Within r²SCAN, HfScP2 [#123] is found to have a density of 6.528 g/cm^3, a mean NN distance of 2.620 Å, a length of lattice vector a of 3.722 Å, a cell parameter along the c axis of 5.240 Å and an average of the 6 shortest interatomic distances from the Hf site of 2.628 Å.
Within r²SCAN, Zr3Se [#63] (lattice parameters set to Ti3Se values) is found to have an electronic DOS in a window of about ±0.2 eV centered on the Fermi energy of 0.518 states/eV per atom, a polycrystalline shear modulus in the Voigt-Reuss-Hill approximation of 91.61 GPa, an aggregate Young's modulus Y (VRH) of 245.9 GPa, a Poisson's ratio from the Hill-averaged bulk and shear moduli of 0.342, a longitudinal wave velocity of the polycrystalline aggregate of 6.518 km s⁻¹ and a shear sound speed (polycrystalline) of 3.192 km s⁻¹.
Within GGA-PBEsol, WNbC2 [#25] is found to have an electronic DOS in a window of about ±0.4 eV centered on the Fermi energy of 0.520 states/eV per atom.
Within HSE, AlAgPtRu [#216] is found to have a spin polarization around the Fermi energy of -44.66 % and a maximum local spin moment of 1.762 μ_B.